compound	space group	system	method	result	measured
AuPd	I41/amd	-	TM	density of states within about 0.2 eV of the Fermi energy 0.739 states/eV per atom	-
AuRbICl	R3m	-	DFT (PBEsol)	low-frequency dielectric constant 4.0	-
Sn2Si3C4Ge	P3m1	uniaxial strain ∥ [11-20]: -0.5%	DFT (PBEsol)	density of states within about 0.2 eV of the Fermi energy 0.112 states/eV per atom; E_strained − E_unstrained 0.252 meV per atom; stress along the uniaxial loading direction (positive for tension) -1.016 GPa	-
Pd5Mg	Cmmm	-	vdW-DF-cx	density of states within about 0.2 eV of the Fermi energy 1.022 states/eV per atom	-
Fe2P-type Pd2Ge	-	+1% isotropic strain within the (0001) plane	DFT (r2SCAN)	frequency of the lowest Γ-point optical mode (negative values denote imaginary frequencies) 53.59 1/cm	-
Al3In2CuSc3	P-62m	-	DFT (PBEsol)	average volume per atom 18.8 Å3/atom	-
HfTaGa	Ima2	-	r²SCAN+D3(BJ)-ATM+SOC	density of states within about 0.2 eV of the Fermi energy 0.352 states/eV per atom	-
wurtzite magnesium telluride	P6_3mc	+3% isotropic strain within the (0001) plane	hybrid DFT (HSE06)	calculated lowest direct band-gap energy E_dir 2.938 eV; E_strained − E_unstrained 11.69 meV per atom; mean in-plane stress σ_∥ (positive = tensile) 1.838 GPa	unstrained MgTe (β, wurtzite, P63mc): band gap 3.49 eV (direct)
Cd2Sc	P6/mmm	-	DFT (r2SCAN)	average volume per atom 21.6 Å3/atom	-
chalcopyrite ZnSnN2	I-42d	-1% uniaxial strain along [001]	DFT (PBEsol)	average volume per atom 13.4 Å3/atom	-
Fr2AsCl5	I4mm	-	DFT (r2SCAN)	low-frequency dielectric constant 6.7	-
K4GaBr5	I4	+3% biaxial strain in the (001) plane	PET-MAD-S 1.6 (machine-learned potential)	average volume per atom 37.5 Å3/atom	-